Calculated properties

Task: estimate the ωB97M-V/SMD//B3LYP-D4 with no outer waters result for [Cu(C₁₀H₁₂N₂O₈)]2− in water (distorted octahedral, doublet, ligand bound by 2 amine N and 4 carboxyl O; ligand, in any protonation state: ethylenediaminetetraacetate).
Answer: smallest Wiberg index between copper and a coordinated carboxyl oxygen 0.14, largest Wiberg index of the Cu–O bonds to carboxyl donor atoms 0.22 and Cu–ligand Wiberg bond order (amine N donor) 0.08